DFT results

| Formula | Case | Method | Remark | Result |
|---|---|---|---|---|
| isolated neutral K–V atom pair | interaction energy as a fraction of the bare internuclear repulsion, lowest state identified | scalar-relativistic r2SCAN | not checked against measurements | screening function φ(0.2 Å) 0.267; screening function φ(0.25 Å) 0.212; screening function φ(0.3 Å) 0.167; screening function φ(0.35 Å) 0.133; screening function φ(0.4 Å) 0.106; screening function φ(0.45 Å) 0.0861 |
| Hf(NMe2)4 adsorbed on GaN(0001), with OH on three in four of the top Ga atoms and H2O on the rest | coverage 0.95 per nm², reacted: split into HfC6H19N3 (with H from the surface, on O) and C2H7N (with H from the surface, unbound), 1 Hf-N bond opened | r2SCAN+rVV10 | not checked against measurements; the slab has an unscreened polarization field; the surface is metastable, as it has a lower form; other products may be lower | reactive adsorption energy E<sub>ads</sub> vs. gas-phase adsorbate (more negative = stronger binding) -3.49 eV |
| non-crystalline InGaZnO<sub>4</sub> | Ga atom (neighbours O at 1.83, 1.85, 1.86 and 1.88 Å; nearest metal Zn at 2.83 Å; 2.54 Å from the defect) at interstitial H (charge 0; as H on metal; nearest metals Zn at 1.8 Å, Ga at 2.5 Å, Ga at 2.6 Å, Ga at 2.8 Å and Zn at 2.9 Å) | LAK on r2SCAN geometries | a learned potential made the glass; the structure isn't a minimum in HSE06; this form is never the stable one in HSE06 | s-orbital spin population in the atom's PAW sphere -0.002 electrons; n<sub>p</sub>↑ − n<sub>p</sub>↓ within the atomic PAW sphere -0.004 electrons; on-site d spin population (PAW sphere) 0.000 electrons |
| Al<sub>2</sub>O<sub>3</sub> on SiO<sub>2</sub> (both amorphous) | interstitial H (charge +1; 5.1 Å into the amorphous Al2O3 from the interface; nearest its centre are H at 0.0 Å, O at 1.0 Å and O at 1.5 Å) in a stack | PBEsol on HSE06 geometries | atoms' shifts narrowly missed their lab check; one small model of the interface; includes a wider rearrangement of the stack | defect-induced initial-state ΔE<sub>B</sub>(O 1s) for one atom at a distance of 1.0 Å from the defect center 1.82 eV; defect-induced initial-state ΔE<sub>B</sub>(O 1s) for one atom at a distance of 1.5 Å from the defect center 1.14 eV; defect-induced initial-state ΔE<sub>B</sub>(Al 2p) for one atom at a distance of 2.3 Å from the defect center 0.58 eV; defect-induced initial-state ΔE<sub>B</sub>(Al 2p) for one atom at a distance of 2.4 Å from the defect center 0.77 eV; defect-induced initial-state ΔE<sub>B</sub>(Al 2p) for one atom at a distance of 2.5 Å from the defect center 0.56 eV; defect-induced chemical shift of the aluminum 2p binding energy (initial state, one atom, lower-valued of 2 environments at 2.6 Å from the defect centre) 0.61 eV |